Simulation summary

crystal & space group & system & method & remark & result \\
\hline
an extra Ga atom in amorphous SiOₓ with x = 1.5 & - & mean over cells' lowest sites & DD-PBE0 on r2SCAN geometries & not checked against measurements; the glass is a bond-switching model; a charge between them is left out, as it didn't stay on the guest & transition level ε(+/3+) measured from the VBM 0.45 eV \\
H-terminated Si(100)-(2×1) (one H per dimer atom) & - & band of the wag of CH2 bonded to C and Si (mixed with the rock of CH3 bonded to C; one mode per cell) at the reacting site after the step Si-H* + Si(nPr)(OMe)3 → Si-Si(nPr)(OMe)2* + MeOH, 1.2 nm² cell & r2SCAN+rVV10 & the product may have lower forms & fraction of the band's vibrational character from the assigned motion 65 % \\
GaAs (F-43m) with Ge replacing 1.56% of the Ga atoms (3.4×10²⁰ cm⁻³) & - & periodic array of neutral dopants, at the undoped r2SCAN lattice, no spin-orbit coupling & r2SCAN meta-GGA & not checked against measurements & ε$_{F}$ − ε$_{c}$ for rigid undoped-host bands at matched electron concentration 0.624 eV; g(E$_{F}$) of the undoped host in the rigid-band model at equal electron concentration 2.4e+21 per eV per cm³ \\
Ge2O≡Si• center near the interface of HfO$_{2}$/SiO$_{2}$ with Si$_{0.75}$Ge$_{0.25}$(001) coherently strained to Si & - & 0.4 Å into the Si0.75Ge0.25 from interface 4, the lower (001) face of Si0.75Ge0.25 against SiO2, total charge 0, reaction: Si-H + HF → Si-F + H2 & HSE06 hybrid DFT & one path at one site in one model; the molecule starts bonded to another atom; an end point may not be fully relaxed; not checked against measurements & energy of the initial state with respect to a lone neutral passivated site and a free HF molecule -0.61 eV \\
splitting of surface-bound CH$_{2}$NH into surface-bound CHNH and one hydrogen adatom on the silicon/titanium-terminated (131) face of C54 TiSi$_{2}$ (a-axis shortest, c-axis longest) & - & - & harmonic transition-state theory on optB88-vdW//rev-vdW-DF2 & the same calculation in rev-vdW-DF2 missed its lab check on barriers & log₁₀ of the forward rate constant k$_{f}$ (s⁻¹) at 200 °C 7.7; log₁₀ of the forward rate constant k$_{f}$ (s⁻¹) at 300 °C 8.7; log₁₀ of the forward rate constant k$_{f}$ (s⁻¹) at 400 °C 9.4; log10 k$_{b}$ (s⁻¹ per site, unit coverages) at 300 °C 9.0; common logarithm of the reaction probability per molecule striking the surface from the gas at 300 °C 0.0 \\
Rh & Fm-3m & randomly placed P atoms on Rh sites, 2.9 per 100 lattice sites & GGA-PBEsol & - & shortest P–P distance 3.20 Å; d$_{min}$(P–Rh) 2.32 Å; shortest Rh–Rh distance 2.55 Å \\
Al,Ta-codoped polar orthorhombic HfO$_{2}$ (Pca2₁) with 12.5% Al and 12.5% Ta on the cation sites & - & stress-free, one quasi-random Hf24Al4Ta4O64 cell & DFT-LDA & not checked against measurements & mean optical dielectric constant 5.14 \\
bare W(110) & - & surface W atom (bonded to H and 10 W, and to Si of the adsorbate; level with the adsorbate-free surface's top heavy atom; one of 3 alike) beside the adsorbed product of the step SiH4 → SiH3* + H*, coverage 0.88 per nm² & RPBE ΔSCF on r2SCAN+rVV10 geometries & its lab check passed, but had no case like this; the product may have lower forms & BE(W 4f7/2) relative to the Fermi edge with single-line experimental calibration 31.11 eV; tungsten 4f7/2 core-electron binding energy shift (ΔCEBE) from the same level in the substrate -0.28 eV \\
a-InGaZnO$_{4}$ model prepared by cooling at 3 K/ps & - & O atom (bonded to 2 Ga and 1 Zn; 3.13 Å from the defect) at an O vacancy (charge +2; the missing O was bonded to 1 In, 1 Ga and 2 Zn; nearest metals Zn at 2.1 Å, In at 2.2 Å, Zn at 2.3 Å, Ga at 2.6 Å and Ga at 3.6 Å) & r2SCAN meta-GGA & such values missed their lab check; a learned potential made the glass; includes a lasting rearrangement of the glass & electric quadrupole coupling constant C_Q of the O-17 nucleus 6.26 MHz; quadrupolar asymmetry parameter η$_{Q}$ 0.41 \\
In-substituted wurtzite GaN (33.3% cation-site substitution) & - & (0001) film at +1% biaxial strain, one quasi-random Ga32In16N48 cell, single domain & DFT-LDA & not checked against measurements & elastic constant C$_{11}$ 293 GPa; elastic constant C$_{12}$ 116 GPa; elastic constant C$_{13}$ 97 GPa; elastic constant C$_{33}$ 316 GPa; elastic constant C$_{44}$ 78 GPa \\
amorphous Al$_{2}$O$_{3}$ with 7.2 OH/nm² & - & reaction O-H* + AlMe2(OiPr) → O-AlMe(OiPr)* + CH4 (AlMe2(OiPr) = isopropoxodimethylaluminium) at a full inhibitor layer of aniline (bound by aniline + OH* → C6H6N* + H2O; 4.5 per nm²), less one molecule per cell,, 1.11 nm² cell, gas at 10 Pa & transition-state theory on r2SCAN+rVV10 & not checked against measurements; an unconfirmed saddle; one patch of a glass that a learned potential made; other bonds change too; the slab has a lower form; with estimated vibrations & Arrhenius activation energy of the surface reaction starting from the adsorbed state at 250 °C 0.54 eV; log₁₀ of the Arrhenius prefactor for the surface reaction starting from the adsorbed state, in s⁻¹, at 250 °C 12.5; lg(k/s⁻¹) for the reaction starting from the adsorbed state, 250 °C 7.2; log10 of the back-reaction rate constant in s⁻¹ at 250 °C 2.5; log10 of the reactive sticking probability at 250 °C -6.5 \\
thermal ALD of Al3Ta on Al-terminated Al3Ta(110) from Ta(N(CH3)2)5, then AlCl3, then H2 & - & doses: 10 Pa for 2 s then 100 Pa for 10 s then 100 Pa for 10 s, with 5 s purges & a mean-field microkinetic model on optB88-vdW//rev-vdW-DF2 (worse than guessing on published processes) & this model missed its lab check; the model has no sink for the precursor's carbon, so any that stays limits growth; saturation is unsure, as dense layers rebuild the surface; no growth of Al3Ta, with solid TaC favoured; that may be false, as this functional puts deposition too far uphill; not yet steady & net Al growth per cycle at 100 °C 0.00 atoms/nm²; net Ta growth per cycle at 100 °C 0.00 atoms/nm²; net Al growth per cycle at 200 °C -0.023 atoms/nm²; net Ta growth per cycle at 200 °C 0.00 atoms/nm²; net Al growth per cycle at 300 °C 0.00 atoms/nm²; net Ta growth per cycle at 300 °C 0.00 atoms/nm² \\
gaseous MoF4Cl2⁻ & - & doublet, anion of: dichlorotetrafluoromolybdenum & ωB97X-D3(BJ) & - & highest F Hirshfeld spin population 0.07; integrated spin density on each Cl atom (Hirshfeld partitioning) 0.04 \\
scission of surface-bound CHCC(O)CHC into surface-bound CCHCO and CHC on Ir(211) & - & - & rev-vdW-DF2 & - & carbon–carbon distance in the transition structure (bond being broken) 1.98 Å; magnitude of the imaginary vibrational wavenumber at the saddle point, slab kept rigid 475 cm^-1; net QTAIM charge on the adsorbate in the transition state -0.83 e; change in forward activation energy on including zero-point energy -0.09 eV \\
H$_{3}$O⁺-assisted cleavage of the In–O bond by HF in water for the InF$_{2}$(H$_{2}$O)-OIn(OH)$_{2}$(H$_{2}$O) cluster model of In$_{2}$O$_{3}$ & - & 3 further explicit waters, etchant at 1 mol/L, its parts already together, a path on which the metal first binds the new group & ωB97M-V/SMD//B3LYP-D4 & this method missed its lab check; rough, as its top isn't a saddle; the metal has fewer neighbors than in many solids, so may react far more easily than its film; the metal may hold too few waters; ωB97M-V's barriers on metals are below measured ones; forms with a further bridge, which can be much lower, were left out & Gibbs free energy barrier at 25 °C (largest rise from the reactants or any preceding minimum) 66.4 kJ mol⁻¹; log10 k (Eyring, per bond, k in s⁻¹, 25 °C, 1 M preassociated etchant) 1.2 \\
tetragonal ZrO$_{2}$ & P4$_{2}$/nmc & tantalum at an interstitial site (Ta$_{i}$) & DD-RSH-CAM & a lower state may be missing; spin-orbit coupling matters here, and is left out; less sure for a partly filled d or f shell; this method missed its lab check & transition level ε(+/3+) measured from the VBM 4.45 eV; transition level ε(+/3+) measured down from the CBM 2.22 eV \\
reaction SiClOC(CH3)(CHC(CH3)(O))* → acac* + SiCl* on Sc/Si-terminated ScSi(010) (axes c < a < b) & - & acac: acetylacetonate & rev-vdW-DF2 & this method missed its lab check; the program warned about an electronic state; the path may rise further; only an estimate, as no saddle converged; further bonds break past the saddle & barrier height from the adsorbed reactant to the transition state 0.00 eV \\
short-circuited capacitor of orthorhombic Pca2_1 HfO$_{2}$(001) with TaN(001) electrodes & - & 8 cation planes thick, rock-salt TaN strained to fit the film, abrupt single-domain model, polarization counted from cubic fluorite & r2SCAN+rVV10 & not checked against measurements & bulk-averaged out-of-plane polar cation–anion offset Δz$_{bulk}$ 0.29 Å \\
hydroxylated monoclinic HfO$_{2}$($\bar{1}$11) with 2.3 terminal and 2.3 bridging OH/nm² & - & reaction O-Hf(NEtMe)3* → O-HfH(NEtMe)2* + MeN=CHMe (β-hydride elimination; following O-H* + Hf(NEtMe)4 → O-Hf(NEtMe)3* + HNEtMe; the grafted Hf is bonded to two O of the surface), 1.31 nm² cell & rev-vdW-DF2//r2SCAN+rVV10 & not checked against measurements & reaction energy to the separated products 2.08 eV; best-site reaction energy, products separated 1.72 eV; reaction energy to the adsorbed products, before desorption 1.62 eV; E$_{des}$ (product) 0.46 eV \\
the aqueous oxidation of the Si-Si bond of Si(SiH3)2(OH)-SiH3 (a cluster model of silicon) by HOCl & - & 3 further explicit waters, etchant at 1 mol/L, one-step oxidation & LC-ωPBE-D3(BJ)/SMD//B3LYP-D4 & this method missed its lab check & G(reactant complex) − G(separated reactants) at 25 °C 20.9 kJ mol⁻¹; Gibbs energy of the transition state relative to the separated reactants (2 Si-O bonds form, Si-Si breaks, O-Cl breaks and 2 H transfers, 25 °C) 83.5 kJ/mol; product-complex free energy at 25 °C, referenced to the free reactants -427.4 kJ mol⁻¹ \\
CH$_{3}$NCCH$_{2}$* ⟶ CH$_{2}$CNCH$_{2}$* + H* at the Si-terminated (011) facet of IrSi (lattice constants b < a < c) & - & - & rev-vdW-DF2 & not checked against measurements & energy of reaction with all species adsorbed separately 0.80 eV \\
bond-breaking step that turns adsorbed Rh(C$_{2}$H$_{5}$)F$_{2}$ into adsorbed Rh(C$_{2}$H$_{5}$)F plus fluorine adatom on Al/Rh-terminated RhAl(110) & - & - & RPBE//rev-vdW-DF2 & - & barrier height from the adsorbed reactant to the transition state 0.50 eV \\
HBr-covered rutile TiO$_{2}$(110) (3.5 HBr/nm², initially bare) & - & 1.15 nm² cell & r2SCAN+rVV10 & from a provisional projection; sensitive to the slab's thickness & ⟨ICOHP⟩ of H–O bonds, added H bound to 1 O -9.08 eV; mean ICOBI per H–O bond, added H with 1 O neighbours 0.73 \\
gas-phase reaction BiH2(NEtMe) → BiH3 + MeN=CHMe & - & - & transition-state theory on PBE0-D3(BJ) & not checked against measurements & log10 of the high-pressure-limit rate constant in s⁻¹ at 200 °C -13.2; log10 of the high-pressure-limit rate constant in s⁻¹ at 300 °C -8.6; log10 of the high-pressure-limit rate constant in s⁻¹ at 400 °C -5.3 \\
gaseous tris(acetylacetonato)rhodium (Rh(acac)3) & - & C atom (bonded to 3 H and C; one of 6 alike), isolated molecule & r2SCAN ΔSCF on r2SCAN+rVV10 geometries & its lab check passed, but lacked some of these elements & C 1s BE (vs. E$_{vac}$, one-point calibration to experiment) 290.36 eV; C 1s XPS peak shift in binding energy, referenced to C with 4 bonded H neighbours in CH$_{4}$ vapour -0.48 eV; initial-state contribution to the C 1s core-level shift relative to C bonded to 4 H in gas-phase CH$_{4}$ 0.49 eV; screening term in ΔE$_{B}$(C 1s) relative to C bound to 4 H in CH$_{4}$(g) -0.97 eV \\
bare Cu(111) surface & - & reaction Ru(EtCp)2 → C14H17Ru* + H* (by C-H scission; Ru(EtCp)2 = bis(ethylcyclopentadienyl)ruthenium) at a full inhibitor layer of hexafluoroacetylacetone (enol) (bound by Hhfac → C5HO2F6* + ½ H2; 2.7 per nm²), less one molecule per cell,, 1.48 nm² cell & optB88-vdW//r2SCAN+rVV10 & not checked against measurements; an unconfirmed saddle; the inhibitors move aside, over an unknown barrier & E$_{TS}$ relative to the separated reactants 0.42 eV; ΔE‡ (from the adsorbed state) 1.94 eV; transition-state energy difference between the inhibited and uninhibited surfaces (inhibited − uninhibited, each at its best site) 0.25 eV \\
NiSi & Pnma & free-standing 1.84 nm thick (010) film, 11 atomic layers & r2SCAN meta-GGA & not checked against measurements & E − E$_{bulk}$ per atom at 0 K 0.164 eV per atom; excess energy per unit nominal surface area at 0 K 2.02 J m-2 \\
diffusion of the Si vacancy along the coincidence interface of Si-terminated CoSi2(111) with two sheets of graphene & - & matched at 3:7 surface cells, rotated by 10.9°, graphene strained by 0.1% and 0.1% & r2SCAN+rVV10 & the same calculation in r2SCAN missed its lab check; an idealized interface & diffusion barrier along [$\bar{1}$01] 1.46 eV; diffusion barrier along [1$\bar{2}$1] 1.46 eV; minimum migration barrier over directions, relative to the bulk value -0.47 eV; migration barrier in the easiest direction minus the bulk's, plus the segregation energy -1.42 eV \\
wurtzite GaN & P63mc & Ge on Ga's site next to interstitial H, net spin 1 μB at charge +1 and 0 μB at charge 0, in a metastable form at charge 0 & r2SCAN meta-GGA & one charge is never the lowest (negative U); the pair isn't bound at some charges; such values missed their lab check & emission bandwidth at 0 K for hole capture by a center of charge 0 0.43 eV \\
amorphous SiO$_{2}$ with 4.1 OH/nm² & - & reaction O-H* + O-SiH2(NEt2)* → (O)2SiH2* + HNEt2 (later ligand exchange; following O-H* + SiH2(NEt2)2 → O-SiH2(NEt2)* + HNEt2; the grafted Si is bonded to one O of the surface), 1.45 nm² cell & r2SCAN+rVV10 & may be largely strain; one patch of a glass that a learned potential made & d(Si-O) of the new bond, product 1.64 Å \\
rutile TiO2 with 1 Si for Ti in 8 formula units & - & (110) film clamped to the lattice of IrO2, space group Cm & r2SCAN+rVV10 & not checked against measurements; for one orientation of the dopants & energy cost of straining the stress-free cell 201.3 meV per formula unit; ⟨σ$_{∥}$⟩ (tension positive) 11.1 GPa; strain applied to the film plane via the basal-plane lattice parameter (tension positive) -1.44 %; in-plane strain imposed via lattice parameter c (positive = tensile) 8.20 % \\
Ce-substituted Pca2₁ Hf$_{0.5}$Zr$_{0.5}$O$_{2}$, 6.25% of cation sites & - & (111) film at +1% biaxial strain, one quasi-random Hf15Zr15Ce2O64 cell, single domain, axis 1 the long one and 3 along the polarization as counted from fluorite & r2SCAN+rVV10 & not checked against measurements & elastic constant C$_{44}$ 87 GPa; elastic constant C$_{55}$ 81 GPa; elastic constant C$_{66}$ 119 GPa \\